First-principles data

## Ag2ScCl7 [P-1]
r²SCAN+rVV10 results
maximum local magnetic moment: 0.37 μB
saturation magnetic polarisation J_s: 0.00 T
energy of the lowest non-ferromagnetic order relative to the ferromagnetic state: -14 meV per magnetic atom